Calculated properties

| Crystal | Space group | Functional | Mixing energy relative to Pt and Cu in the Fm-3m structure [meV per atom] |
|---|---|---|---|
| L12 Pt<sub>3</sub>Cu | #221 | MEAM (force field) | -139.2 |